ZrAu9 (space group C2/m)
functional: r2SCAN
elastic stiffness C44: 32.4 GPa
elastic stiffness C55: 23.0 GPa
elastic stiffness C66: 48.4 GPa
elastic stiffness C15: -2.5 GPa
elastic stiffness C25: 1.0 GPa
elastic stiffness C35: 13.4 GPa

LaNi4Sn2 (space group I4/mcm)
functional: r2SCAN
elastic stiffness C11: 188 GPa
elastic stiffness C12: 90.9 GPa
elastic stiffness C13: 98.3 GPa
elastic stiffness C33: 193 GPa
elastic stiffness C44: 53.7 GPa
elastic stiffness C66: 12.7 GPa

Sr4Fe4O11 (space group Cmmm)
functional: r²SCAN+U
elastic stiffness C44: 62.0 GPa
elastic stiffness C55: 83.2 GPa
elastic stiffness C66: 84.0 GPa

Ba2ZnGaN (space group P21/m)
functional: r²SCAN+rVV10
elastic stiffness C44: 24.7 GPa
elastic stiffness C55: 10.4 GPa
elastic stiffness C66: 16.8 GPa
elastic stiffness C15: 3.2 GPa
elastic stiffness C25: -1.7 GPa
elastic stiffness C35: 3.8 GPa

C12H12Br4CuN2 (space group P-1)
functional: r²SCAN+rVV10
elastic stiffness C45: -2.3 GPa
elastic stiffness C46: 1.1 GPa
elastic stiffness C56: 2.4 GPa

Sc2TiIn3 (space group Cmmm)
functional: r2SCAN
elastic stiffness C11: 132 GPa
elastic stiffness C12: 46.2 GPa
elastic stiffness C13: 55.1 GPa
elastic stiffness C22: 132 GPa
elastic stiffness C23: 53.7 GPa
elastic stiffness C33: 130 GPa

Sc6AuGa5 (space group Cmmm)
functional: r2SCAN
elastic stiffness C11: 157 GPa
elastic stiffness C12: 26.1 GPa
elastic stiffness C13: 82.6 GPa
elastic stiffness C22: 155 GPa
elastic stiffness C23: 81.4 GPa
elastic stiffness C33: 104 GPa

FePt3 (space group Pmmn)
functional: r2SCAN
elastic stiffness C11: 377 GPa
elastic stiffness C12: 169 GPa
elastic stiffness C13: 189 GPa
elastic stiffness C22: 357 GPa
elastic stiffness C23: 194 GPa
elastic stiffness C33: 350 GPa

CuIn3Se5 (space group P1)
functional: r²SCAN+rVV10
elastic stiffness C45: 0.3 GPa
elastic stiffness C46: -0.9 GPa
elastic stiffness C56: 0.0 GPa

CaY4S7 (space group Cm)
functional: r2SCAN
elastic stiffness C44: 22.8 GPa
elastic stiffness C55: 29.7 GPa
elastic stiffness C66: 49.9 GPa
elastic stiffness C15: -11.7 GPa
elastic stiffness C25: -3.7 GPa
elastic stiffness C35: -2.4 GPa

ordered Hf2.5Zr2.5Sn3 (space group Amm2)
functional: r2SCAN
elastic stiffness C11: 233 GPa
elastic stiffness C12: 45.9 GPa
elastic stiffness C13: 46.3 GPa
elastic stiffness C22: 207 GPa
elastic stiffness C23: 108 GPa
elastic stiffness C33: 207 GPa

SbSeS5 (space group P1)
functional: r²SCAN+rVV10
elastic stiffness C11: 17.0 GPa
elastic stiffness C12: 4.5 GPa
elastic stiffness C13: 5.5 GPa
elastic stiffness C22: 19.0 GPa
elastic stiffness C23: 6.0 GPa
elastic stiffness C33: 19.2 GPa